DFT results

Formula & Method & Remark & Result \\
\hline
CdTe–MgSe$_{1-x}$Te$_{x}$ (x = 0.6875) heterointerface, strained to MgSe$_{0.3125}$Te$_{0.6875}$ (001) & HSE06 with spin–orbit coupling & - & CBO (MgSe$_{0.3125}$Te$_{0.6875}$ relative to CdTe) 0.730 eV; VBO (CdTe relative to MgSe$_{0.3125}$Te$_{0.6875}$) 0.862 eV; calculated E$_{g}$(CdTe) 1.22 eV; calculated E$_{g}$(MgSe$_{0.3125}$Te$_{0.6875}$) 2.81 eV \\
P63mc CdS(11-20) on P63/mmc BN(0001) & r2SCAN+rVV10 with HSE06 band edges & - & VBO (CdS relative to BN) 0.258 eV; CBO (CdS relative to BN) -3.07 eV \\
trigonal MgBr$_{2}$(0001)/palmierite-type Ba$_{3}$V$_{2}$O$_{8}$(0001), coincidence cell 2 & r2SCAN+rVV10 & - & work of separation 0.210 J m⁻²; shortest film–substrate distance 3.38 Å; interface dipole Δ 0.102 eV \\
α-Al(111)/X$_{1}$-La$_{2}$SiO$_{5}$(100) & r2SCAN+rVV10 & this method failed a lab check: work of separation & work of separation 1.03 J m⁻² \\